Hg₂SiSeS₃ (P1) was studied in r2SCAN, where its cell parameter a equals 5.508 angstrom, its b lattice parameter equals 5.551 angstrom, its unit cell dimension c equals 6.714 angstrom, its density equals 5.933 g/cm^3 and its average nearest-neighbor distance ⟨dNN⟩ equals 2.287 angstrom. AcCuOTe (P4/nmm) (+1% biaxial strain in the (001) plane) was studied in DD-RSH-CAM, where its theoretical Eg equals 2.64 eV. Cu2Ga2Al (P-3m1) was studied in LDA, where its formation energy from the elements equals -0.10 eV atom⁻¹. Within PET-OMat-S (machine-learned potential), Ca₂KRbSb₂ (P4mm) (remark: without LO-TO splitting) is found to have a highest-frequency Γ mode without LO–TO splitting of 191 cm⁻¹. CuPt₂B (P3̄m1) was studied in HSE06, where its density of electronic states g(E) within roughly 0.2 eV on either side of the Fermi level equals 0.129 states/eV per atom. AuCoSr₂P (P4/mmm) was studied in PBEsol, where its formation energy from the elements equals -0.42 eV atom⁻¹. AlRuBa₂O₆ (Fm3̄m) was studied in SevenNet-l3i5 (machine-learned potential) (remark: not the ground state), where its lowest zone-centre optic mode frequency (negative when imaginary) equals 131.1 cm⁻¹. Within MACE-MPA-0 (machine-learned potential), CuLaBaO₄ (I4mm) is found to have a formation energy from the elements of -2.32 eV atom⁻¹.